AFQMC on cohesion (against r2SCAN) run on Ag3MoO3F3 (space group R3) finished: cohesive energy correction ΔE_coh from AFQMC = -0.04 eV atom⁻¹
r²SCAN run on Zr4TaAl3 (space group I4/mcm) finished: max. atomic moment = 0.36 μB, μ_0M = 0.00 T, unsigned degree of spin polarisation at E_F = 0.00 %, E(lowest non-FM order) − E(FM) = -11 meV per magnetic atom
HSE run on Al2CS (space group R-3m) finished: computed bandgap = 3.29 eV
r²SCAN run on CePd2GaSi (space group P4/nmm) finished: formation energy from the elements = -0.90 eV atom⁻¹
r²SCAN run on YFe4Si2 (space group Pnnm) finished: formation energy from the elements = -0.39 eV atom⁻¹
the RPA on the bulk modulus (on r2SCAN's orbitals) run on AgGaTeSe (space group I212121) finished: bulk modulus K calculated within the RPA = 52.9 GPa
PBEsol+DMFT at 600 K run on La2TiN3 (space group Cmcm) finished: magnetic-ion contribution to the states at the poorer edge of the DMFT gap (0 if there is no gap or a wide band sets it) = 0.00 %
r2SCAN+rVV10 run on BeSiAsP (space group Cc) finished: net magnetization = 0.00 μB/atom